First-principles data

compound  case  theory  remark  result
reaction Cu(C2H4)* → Cu* + C2H4* on Al/Cu-terminated θ-CuAl2(101)  -  harmonic transition-state theory on optB88-vdW//rev-vdW-DF2  the same calculation in rev-vdW-DF2 missed its lab check on barriers  200 °C forward rate constant, log10(k/s⁻¹) 7.2; 300 °C forward rate constant, log10(k/s⁻¹) 8.0; 400 °C forward rate constant, log10(k/s⁻¹) 8.5; common logarithm of the rate constant of the back reaction in s⁻¹ per site, at 300 °C and unit coverages 8.5
CoH(PF3)4* → CoH(PF3)3* + PF3* on the (100) face of CoSi, Co/Si-terminated, with 10.2 H nm⁻² preadsorbed  A = 1.56 nm²  harmonic transition-state theory on r2SCAN+rVV10//rev-vdW-DF2  the same calculation in rev-vdW-DF2 missed its lab check on clean surfaces' barriers; only an estimate, as no saddle converged; the slab's lower magnetic state isn't used; may be too fast, as any rise to the separated fragments isn't counted  200 °C forward rate constant, log10(k/s⁻¹) -11.1; 300 °C forward rate constant, log10(k/s⁻¹) -7.2; 400 °C forward rate constant, log10(k/s⁻¹) -4.5; log10(sr) at 300 °C, with sr the reactive sticking coefficient without blocking by the layer -19.6